r2SCAN+U shifted to the HSE06 gap predicts that CaCoF4 (Cmmm) has a refractive index at 589 nm for light polarized along a of 1.47, a n (E ∥ b, λ = 589 nm) of 1.47 and a c-axis refractive index at 589 nm of 1.50. r2SCAN+rVV10 shifted to the HSE06 gap gives AlP3N3HBr4Cl6 (#2) a n(589 nm) at 40° from the a axis of 1.74, a refractive index at 589 nm at 46° to the c axis of 1.77 and a 589 nm refractive index along an indicatrix axis inclined at 39° to b of 1.81. r2SCAN+rVV10 shifted to the HSE06 gap gives Na3Sm2TbTe6 (#12) a RI (λ = 589 nm, ⊥ ab plane) of 2.78, a n (E ∥ b, λ = 589 nm) of 3.11 and a refractive index at 589 nm for light polarized along a of 3.11. r2SCAN shifted to the HSE06 gap predicts that K2Li2ThO4 (#12) has an index of refraction at 589 nm almost perpendicular to the ab-plane of 1.74, a n(589 nm) at 5° from the a axis of 1.78 and a n (E ∥ b, λ = 589 nm) of 1.80. r2SCAN+U+rVV10 shifted to the HSE06 gap gives MnF6 (#2) a n(589 nm) at 22° from the a axis of 1.97, an index of refraction at 589 nm for light polarized almost perpendicular to the ac-plane of 2.65 and a refractive index at 589 nm at 14° to the c axis of 3.19. r2SCAN+U shifted to the HSE06 gap gives BaSrFe4O8 (P-31m) a RI at 589 nm (polarization ⊥ c) of 2.00 and a c-axis refractive index at 589 nm of 2.03. r2SCAN+U shifted to the HSE06 gap gives KMgCrF6 (#163) a RI at 589 nm (polarization ⊥ c) of 1.42 and a c-axis refractive index at 589 nm of 1.40. r2SCAN+rVV10 shifted to the HSE06 gap gives KScPuCl6 (#163) a RI at 589 nm (polarization ⊥ c) of 0.07 and a c-axis refractive index at 589 nm of 1.78.